Task: estimate the harmonic transition-state theory on rev-vdW-DF2 result for the reaction CHOH* → HCO* + H* on Mo(110) (remark: this method missed its lab check on barriers).
Answer: log10 of the forward rate coefficient in s⁻¹ at 200 °C 8.4, log10 of the forward rate coefficient in s⁻¹ at 300 °C 9.3, log10 of the forward rate coefficient in s⁻¹ at 400 °C 10.0 and log10 of the reverse rate constant in s⁻¹ at 300 °C, per site at unit coverages -4.4

Q: What does harmonic transition-state theory on optB88-vdW//rev-vdW-DF2 give for the surface reaction RuHCl(CO)3(ads) + H(ads) → RuCl(CO)3(ads) + H2(ads) on Ru(0001) (remark: the same calculation in rev-vdW-DF2 missed its lab check on barriers; a ligand is bound by another atom than usual; only an estimate, as no saddle converged)?
A: The log10 of the forward rate constant in s⁻¹ at 200 °C, per site at unit coverages is 5.9, the log10 of the forward rate constant in s⁻¹ at 300 °C, per site at unit coverages is 7.6 and the log10 of the forward rate constant in s⁻¹ at 400 °C, per site at unit coverages is 8.8.